Simulation summary

[rSCAN] Rb2TiCl4Br2 (I4/mmm): calculated Eg (direct) = 2.158 eV
[PBEsol] Sr₂Bi₃ (Immm): mass density = 7.744 g cm⁻³, average nearest-neighbour interatomic distance = 3.333 Å, unit cell dimension a = 4.552 Å, cell parameter along the b axis = 7.929 Å, c-axis length = 9.532 Å, ⟨d⟩ from the Sr site to its 8 NNs = 3.508 Å